bare Cu(111), bis(cyclopentadienyl)cobalt adsorbed on a full inhibitor layer of aniline (bound by aniline → C6H6N* + ½ H2; 5.4 per nm²), 1.48 nm² cell; r²SCAN+rVV10 (remark: not checked against measurements); molecular adsorption energy (negative if bound) -0.58 eV
amorphous MoO3 with 4.1 OH per nm² (a model of molybdenum's native oxide), pyridine adsorbed, 1.46 nm² cell; rev-vdW-DF2//r²SCAN+rVV10 (remark: not checked against measurements; one patch of a glass that a learned potential made); molecular adsorption energy (negative if bound) -0.87 eV
amorphous Al2O3 with 7.2 OH per nm², H2 adsorbed on a full inhibitor layer of 1,2,4-triazole (bound by triazole + OH* → C2H2N3* + H2O; 2.7 per nm²), 1.11 nm² cell; ωB97M-V//r²SCAN+rVV10 (remark: r2SCAN+rVV10 missed its lab check on layers' densities and losses; one patch of a glass that a learned potential made; the slab has a lower form); molecular adsorption energy (negative if bound) -0.10 eV
amorphous SiO2 with 4.1 OH per nm², tricarbonyl(1,3-cyclohexadiene)ruthenium adsorbed on a full inhibitor layer of (dimethylamino)trimethylsilane (bound by SiMe3(NMe2) + H* → SiC3H9* + C2H7N; 2.8 per nm²), less one molecule per cell,, 1.45 nm² cell; optB88-vdW//r²SCAN+rVV10 (remark: not checked against measurements; one patch of a glass that a learned potential made; the slab has a lower form); molecular adsorption energy (negative if bound) -0.90 eV